DFT results

trigonal Hf4Se4Te3S (space group No. 156)
functional: optB88-vdW
density of states within about 0.4 eV of the Fermi level: 0.169 states/eV per atom

orthorhombic Ti2WSi6 (space group No. 21)
functional: DFT (PBEsol)
density of states within about 0.4 eV of the Fermi level: 0.306 states/eV per atom

trigonal GeSi2C2Sn (space group No. 156)
functional: DFT (PBEsol)
remark: doubtful
density of states within about 0.4 eV of the Fermi level: 0.124 states/eV per atom

orthorhombic ZrSi2 (space group No. 63), neutral point defect v(Si) (next to 4 Si and 4 Zr), 30-site supercell
functional: DFT (PBE)
density of states within about 0.4 eV of the Fermi level: 0.260 states/eV per atom

hexagonal Ta2NbC3 (space group No. 187), neutral point defect v(Nb), 36-site supercell
functional: DFT (r2SCAN)
density of states within about 0.4 eV of the Fermi level: 0.296 states/eV per atom

orthorhombic Ca6Cu3Al19Sn2 (space group No. 35), middle dopant–dopant configuration
functional: DFT (r2SCAN)
density of states within about 0.4 eV of the Fermi level: 0.254 states/eV per atom

hexagonal WTaS2Se2 (space group No. 187)
functional: DFT (PBE)
density of states within about 0.4 eV of the Fermi level: 0.364 states/eV per atom

monoclinic SiGe7 (space group No. 8)
functional: DFT (PBEsol)
density of states within about 0.4 eV of the Fermi level: 0.069 states/eV per atom

hexagonal Be5Zr (space group No. 191)
functional: DFT (PBE)
density of states within about 0.4 eV of the Fermi level: 0.253 states/eV per atom

Hf2Ta3NbN6 (space group P-6m2), neutral B interstitial, 48-atom cell
functional: DFT (PBEsol)
density of states within about 0.4 eV of the Fermi level: 0.279 states/eV per atom

tetragonal ThSiS (space group No. 139), neutral point defect v(Th), 30-site supercell
functional: r2SCAN+SOC
density of states within about 0.4 eV of the Fermi level: 0.264 states/eV per atom

hexagonal LuPdIn (space group No. 189), point defect Sn(In), 11.1% Sn-doped
functional: DFT (r2SCAN)
density of states within about 0.4 eV of the Fermi level: 0.505 states/eV per atom

orthorhombic VNbO4 (space group No. 51)
functional: DFT (PBEsol)
density of states within about 0.4 eV of the Fermi level: 0.337 states/eV per atom
spin polarisation near the Fermi level: 65.50 %
largest spin moment on one atom: 1.149 μB

rhombohedral Hf2Ta3C5 (space group No. 166)
functional: DFT (PBE)
density of states within about 0.4 eV of the Fermi level: 0.266 states/eV per atom

tetragonal BaIn2SiGe (space group No. 107), neutral point defect v(Ge), 25-site supercell
functional: DFT (r2SCAN)
density of states within about 0.4 eV of the Fermi level: 0.381 states/eV per atom

Co4HfZrSi4 (space group P4/mmm), Al substituting for Co, 25% Al
functional: DFT (PBE)
density of states within about 0.4 eV of the Fermi level: 0.408 states/eV per atom